First-principles data

a single vacancy at the (111) surface of face-centered cubic iridium (ideal bulk termination) was studied in r²SCAN + transition-state theory with r²SCAN vibrations (remark: this method missed its lab check on pure metals' adatoms), where its log10 of the defect diffusivity in cm²/s at 300 °C equals -21.1, its log10 of the surface mass-transfer diffusivity δD in cm³/s at 100 °C equals -60.8, its log10 of the surface mass-transfer diffusivity δD in cm³/s at 300 °C equals -42.6 and its log10 of the surface mass-transfer diffusivity δD in cm³/s at 400 °C equals -37.6.
A P–N defect pair (PSi–NO) in α-quartz SiO2 (P3_221) (charge +1, spin 1/2, about C1 symmetry, nucleus: O with 1 P at 1.53 Å and 1 Si at 1.68 Å, 2.53 Å from the atom with the most spin) was studied in HSE, where its l = 1 component of the spin population in the atom's PAW sphere equals 0.031 electrons.
Within transition-state theory on r²SCAN+rVV10, the reaction HfCl4 → HfCl3* + Cl* at a full inhibitor layer of bis(dimethylamino)dimethylsilane (bound by SiMe2(NMe2)2 → SiC6H17N2* + ½ H2; 1.2 per nm²), less one molecule per cell, on clean (111) surface of platinum (at a gas pressure of 10 Pa, in a 1.67 nm² simulation cell) (remark: not checked against measurements; an unconfirmed saddle; with estimated vibrations) is found to have an Arrhenius activation energy of the reaction from the adsorbed state at 250 °C of 0.50 eV, a log10 of the prefactor of the reaction from the adsorbed state in s⁻¹ at 250 °C of 13.1, a decadic logarithm of the rate coefficient in s⁻¹ for reaction out of the adsorbed state at 250 °C of 8.3, a log10(k_−1/s⁻¹) for the reverse step at 250 °C of 9.2 and a log10 of the forward turnover frequency in s⁻¹ at 250 °C, neglecting the reverse reaction of 4.1.
Within r²SCAN+rVV10, polar orthorhombic (Pca21) ZrO2 with La on 12.5% of the cation sites, Ti on 6.25% of the cation sites and compensating vacancies on 3.12% of the O sites (stress-free, one quasi-random Zr26La4Ti2O62 cell) (remark: not checked against measurements; the polar phase is strongly distorted) is found to have a theoretical E_gap (counting any defect levels) of 3.28 eV.
An oxygen divacancy (VO–VO) in o-HfO2 (Pca2_1) (minimum-energy configuration at every charge state) was studied in HSE (remark: an unsure charge correction; not checked against measurements), where its relaxation volume (charge state -4, electron reservoir at the VBM) equals 5.5 Å3 and its relaxation volume ΔV_rel of the -4 charge state, Fermi energy at the conduction band edge equals -0.1 Å3.
Within LAK ΔSCF on r²SCAN geometries, a Zn atom (neighbours O at 1.89, 1.91, 2.16 and 2.36 Å; H at 1.88 Å; nearest metal In at 3.17 Å; 1.86 Å from the defect) at an O vacancy holding one H (charge +1; as H on metal; the missing O was bonded to 1 In and 3 Zn; nearest metals Zn at 1.9 Å, In at 1.9 Å, Zn at 2.1 Å, Zn at 2.6 Å and Zn at 3.3 Å) in amorphous ternary oxide containing indium and zinc in a mole ratio of 1 to 1 (remark: not checked against measurements; a learned potential made the glass; without the cell's charged background, about 0.2 eV higher per unit of positive charge) is found to have a Zn 2p chemical shift in binding energy, referenced to the average of all Zn sites in the defect-free film of 0.25 eV.
the reaction CHCHCHO* + O* → CHCHCO* + OH* on Cu(111) was studied in rev-vdW-DF2 (remark: this method missed its lab check), where its transition-state energy relative to the separately adsorbed reactants equals 1.19 eV.
Zn on Ga's site in InGaZnO4 (P2/m) (with its cations ordered, net spin 1 μB at charge 0 and 0 μB at charge -1) was studied in r²SCAN (remark: such energies were too low in their lab check), where its vertical luminescence energy for conduction-band electron capture, initial defect charge 0 equals 1.15 eV and its vertical valence-band-to-defect transition energy, initial charge 0 equals 0.65 eV.
Within scalar-relativistic Hartree-Fock, an isolated pair of neutral Co and Sr atoms (lowest electronic state found, spin-unrestricted) (remark: unlike r2SCAN's) is found to have a difference between the numbers of majority- and minority-spin electrons at 0.35 Å of 3, a difference between the numbers of majority- and minority-spin electrons at 1.8 Å of 3, a difference between the numbers of majority- and minority-spin electrons at 2 Å of 3 and a difference between the numbers of majority- and minority-spin electrons at 2.2 Å of 3.
a bilayer of α-In2Se3-type In2S3 (fourfold side up) on α-In2Se3-type In2S3 (fourfold side down) sliding from AbBcA BaCcB to AbBcA CbAaC stacking (sites lettered from the bottom, anions in capitals) was studied in rev-vdW-DF2 (remark: not checked against measurements; a layer's own planes slip at some shifts, so it may keep its form only by symmetry), where its lattice constant a (taken from the isolated layer and kept fixed) equals 3.891 Å, its Δ(V_vac,top − V_vac,bottom) equals -21.7 mV and its switchable 2D polarization (half the absolute change in out-of-plane dipole moment per unit area) equals 0.096 pC/m.
Within r²SCAN ΔSCF, substitutional S on the N site (SN) in β-Si3N4 (P6_3/m) (charge +1, on the N site with 3 Si at 1.73 Å, atom: Si with 3 N at 1.69 to 1.70 Å and 1 S at 2.10 Å, 2.1 Å from the defect) (remark: such values missed their lab check; the frozen core may make Si's shifts 10 to 20% too large) is found to have a Si 2p BE shift vs. pristine crystal of 0.65 eV, an initial-state contribution to the Si 2p core-level shift relative to the perfect crystal of 0.78 eV and a final-state contribution to the Si 2p core-level shift relative to the perfect crystal of -0.13 eV.
Within rev-vdW-DF2, an adlayer of atomic O on Al-terminated γ-TiAl(110) (1.37 nm² cell) is found to have an eΦ at an adsorbate coverage of 0.7 per nm² of 4.23 eV and an average Bader charge per adsorbate at a coverage of 0.7 nm⁻² of -1.62 e.
An O atom (bonded to 2 In and 1 Zn; to 2 In and 2 Zn without the defect; 2.75 Å from the defect) at an O vacancy holding one H (charge +1; as H on metal; the missing O was bonded to 3 In; nearest metals In at 2.0 Å, In at 2.5 Å, Zn at 2.8 Å, In at 2.9 Å and In at 3.3 Å) in amorphous multicomponent oxide with In, Ga and Zn cations in a mole ratio of 4:2:3 was studied in r²SCAN (remark: not checked against measurements; a learned potential made the glass; without the cell's charged background, about 0.2 eV higher per unit of positive charge; with the core hole its sign may differ), where its initial-state ΔBE(O 1s) vs. the O mean in the defect-free film equals 0.02 eV and its initial-state ΔBE(O 1s) vs. the same atom without the defect equals 0.10 eV.
the gas-phase dissociative ionization e⁻ + SnCl4(thf) → SnCl4 + THF⁺ + 2 e⁻ (thf: tetrahydrofuran) was studied in r²SCAN-D4//ωB97X-D3(BJ) (remark: not checked against measurements), where its thermodynamic energy threshold E_thr at 0 K equals 9.47 eV.
O hopping between interstitial positions in cubic ScAl (Pm-3m) (p(H2O) = p(H2) = 1 bar, assuming a dilute solution and no compound formation) was studied in r²SCAN + harmonic transition-state theory (remark: not checked against measurements; beyond the dilute limit, so only a formal value), where its log10 permeability in atoms/(m·s) at 100 °C equals 24.9, its log10 permeability in atoms/(m·s) at 400 °C equals 23.0 and its log10 permeability in atoms/(m·s) at 800 °C equals 22.3.
the acid dissociation [Ru(NH3)2(H2O)4]²⁺ ⇌ [Ru(NH3)2(OH)(H2O)3]⁺ + H⁺ in water was studied in ωB97M-V/SMD//B3LYP-D4 with no outer waters and a literature proton hydration energy (remark: this method missed its lab check; the method's mean absolute error on like measurements is 4.1 log units), where its pKa value at 25 °C equals 10.3 and its standard reaction free energy ΔG° at 25 °C equals 59.0 kJ mol⁻¹.
The band of the Si-P stretch of PH2 bonded to Si (mixed with the motion of the slab's own bonds; one mode per cell) at the reacting site after the step PH3(g) → PH2* + H* (at an adatom and the nearest rest atom (bare Si and bare Si)) on clean Si(111)-2×2 with adatoms (1.5 nm² cell) was studied in r²SCAN+rVV10 (remark: the product may have lower forms), where its average length of the stretching bonds equals 2.269 Å, its Cartesian force constant of the bonded pair projected onto the bond axis equals 9.3 eV/Å² and its band composition (share of the assigned motion) equals 77 %.
Within B2GP-PLYP-D3(BJ)//ωB97X-D3(BJ), the gas-phase dissociative electron attachment e⁻ + Cu(acac)(N2) → Cu(N2) + acac⁻ (acac: acetylacetonato) (remark: not checked against measurements; a ligand is only loosely held, with no true bond) is found to have a thermodynamic energy threshold E_thr at 0 K of 1.55 eV.
oxygen vacancy with incorporated nitrogen near the interface between amorphous Al2O3 and the amorphous InGaZn4O7 beneath it (a-Al2O3 side of interface 1, d = 5.2 Å) was studied in HSE (remark: one site in one model; shallow levels aren't counted), where its thermodynamically stable charge state with E_F at the valence band maximum of amorphous InGaZn4O7 equals 1 e and its stable defect charge for the Fermi level at the bottom of the conduction band of amorphous InGaZn4O7 equals -1 e.
Within r²SCAN+rVV10, an unsupported (001) thin film of β-phase (C2/m) Ga2O3 with a thickness of 6 cation layers (indexed with a = 12.2 Å, b = 3.0 Å, c = 5.8 Å, (2×1) slab, each surface with 2 adsorbed HCl per 37 Å²) (remark: not checked against measurements; sensitive to the arrangement of H) is found to have an absolute electrostatic potential energy difference between the vacuum regions on either side of the slab of 0.00 eV and an IE shift vs. bare film (from bulk E_v, avg. of both faces) of -1.57 eV.
a substitutional nickel impurity on a host site 2.3 Å below the stepped (321) face of molybdenum was studied in RPBE on rescaled rev-vdW-DF2 geometries (remark: the same calculation in rev-vdW-DF2 missed its lab check on pure metals), where its E_sub (Ni replacing Mo, vs. solid Mo and FM solid Ni) equals 0.93 eV and its E_seg (vs. equivalent site 4.0 Å deep, negative when this site is preferred) equals 0.13 eV.
the seventh intermediate in the aqueous cleavage of the Si-N bond of Si(NH2)3-NHSi(OH)3 (a cluster model of silicon nitride) by water (helped by H3PO4) (3 further explicit waters, etchant at 1 mol/L, associative path; at this point: adduct) was studied in ωB97M-V/SMD//B3LYP-D4, where its Wiberg bond order (WBO) of the silicon–nitrogen bond to the leaving group equals 0.72, its q_IAO(central Si) equals 1.74 e, its IAO charge on the leaving N equals -1.22 e and its bond order (Wiberg) of the new Si–O linkage equals 0.68.
defect complex V_O + 2 F near the heterointerface of an amorphous SiO2 film on amorphous InGaZnO4 (a-InGaZnO4 side of interface 1, d = 0.8 Å) was studied in TASK (remark: one site in one model; shallow levels aren't counted; includes a wider rearrangement of the stack), where its thermodynamically stable charge state with E_F at the valence band maximum of amorphous InGaZnO4 equals 2 e and its stable defect charge for the Fermi level at the bottom of the conduction band of amorphous InGaZnO4 equals 0.00 e.
Within GGA-PBEsol, rutile TiO2 with 1 La for Ti and 1 Ta for Ti in 16 formula units (lowest arrangement found, stress-free, space group P1, the ideal rutile cell's axes a ≤ b, single domain at 0 K and fixed strain) (remark: the same calculation in r2SCAN+rVV10 missed its lab check; the rutile cell is partly reconstructed; the rutile cell can't hold a distortion that may lower it; the cell is polar, so this may be a frozen ferroelectric's response; undoped rutile TiO2 comes out much too soft) is found to have a differential permittivity along c averaged over fields from −1 to +1 MV/cm of 195, a P(1 MV/cm) − P(0) along c in the stiffer sense of 15.49 μC cm⁻², a stored energy density U for a 1 MV/cm field in the less polarizable sense of the c axis of 7.45 J/cm³, an induced polarization at 1 MV/cm in the softer direction along the c axis of 18.82 μC cm⁻² and an energy storage density at 1 MV/cm in the softer direction along the c axis of 9.52 J/cm³.
the aqueous oxidation of the Si-Si bond of SiH(OSiH3)2-SiH3 (a cluster model of silicon's native oxide) by HO2⁻ (reactants plus 3 explicit H2O, etchant conc. 1 M, multistep oxidative route) was studied in PBE0-D3(BJ)/SMD//B3LYP-D4 (remark: this method missed its lab check), where its Gibbs free energy barrier at 25 °C (largest rise from the reactants or any preceding minimum) equals 28.0 kJ mol⁻¹ and its log10 of the Eyring rate constant per bond (s⁻¹) at 25 °C and 1 M etchant equals 7.9.
MeSH adsorbed on hydroxylated α-Al2O3(0001), with 15.3 bridging OH per nm² (not dissociated, surface concentration 0.73E14 cm-2) was studied in r²SCAN+rVV10, where its shortest H···O hydrogen-bond distance (adsorbate S-H donor) equals 1.95 Å, its maximum adsorption-induced S–H bond length change equals 0.020 Å, its maximum adsorption-induced S–C bond length change equals 0.005 Å and its maximum adsorption-induced C–H bond length change equals 0.002 Å.
Within LDA, polar orthorhombic (Pca21) ZrO2 with Al on 3.12% of the cation sites and F on 1.56% of the anion sites (stress-free, one quasi-random Zr31AlO63F cell) (remark: not checked against measurements) is found to have an a lattice parameter of 5.214 Å, a b lattice parameter of 5.005 Å and a cell length c of 5.028 Å.
Substitutional Ge on the P site (GeP) in zincblende BP (BTE-RTA, T = 300 K, q = -1, n_def = 1e20 cm⁻³, carrier-phonon scattering not included) was studied in r²SCAN + T-matrix and Boltzmann transport (remark: this method missed its lab check on dopants that give free carriers), where its 50% accumulation frequency of the lattice thermal conductivity equals 3.5 THz and its phonon mean free path ℓ at which the normalised accumulated κ is 50% equals 680 nm.
An O atom (bonded to 3 Ga; 3.00 Å from the defect) at an O vacancy holding one H (charge +1; as H on metal; the missing O was bonded to 1 In and 2 Ga; nearest metals Ga at 1.7 Å, In at 2.2 Å, Ga at 2.4 Å, Ga at 2.7 Å and Ga at 3.5 Å) in amorphous ternary oxide containing indium and gallium in a mole ratio of 3 to 1 was studied in r²SCAN (remark: not checked against measurements; a learned potential made the glass; without the cell's charged background, about 0.2 eV higher per unit of positive charge; with the core hole its sign may differ), where its initial-state ΔBE(O 1s) vs. the O mean in the defect-free film equals 0.40 eV and its initial-state ΔBE(O 1s) vs. the same atom without the defect equals 0.10 eV.
A surface W atom (bonded to 10 W, and to C of the adsorbate; level with the adsorbate-free surface's top heavy atom; one of 2 alike) beside the adsorbed product of the step AlMe3 → AlMe2* + Me* on pristine tungsten (110) substrate (θ = 0.88 nm⁻²) was studied in r²SCAN ΔSCF on r²SCAN+rVV10 geometries (remark: its lab check passed, but had no case like this; the product may have lower forms), where its W 4f7/2 binding energy (referenced to the Fermi level, calibrated to one measured line) equals 31.20 eV, its W 4f7/2 core-level shift with respect to the substrate line equals -0.19 eV, its initial-state W 4f7/2 chemical shift referenced to the substrate signal equals -0.08 eV and its relaxation contribution to the W 4f7/2 chemical shift with respect to the substrate peak equals -0.11 eV.
Within r²SCAN+rVV10, a surface O atom (bonded to H and Si, and to In of the adsorbate; level with the adsorbate-free surface's top heavy atom) beside reacted InMe3 (split into C2H6In (on Ge and O) and CH3 (on Si)) on Si0.5Ge0.5(100), with OH on each dimer's Si and H on its Ge, on alternate sides of the row (coverage 0.82 per nm²) (remark: one random arrangement of the alloy; other products may be lower) is found to have an O–H bond length of 0.96 Å, an O–Si bond length of 1.71 Å and an O(surface)-In(adsorbate) bond distance of 2.43 Å.
Within GGA-PBEsol, oxygen atoms inserted at random interstitial positions in orthorhombic TiSi (Pnma) (defect-to-lattice-site ratio 6.2:100) is found to have a Fermi-level DOS per atom of 0.39 states/(eV atom).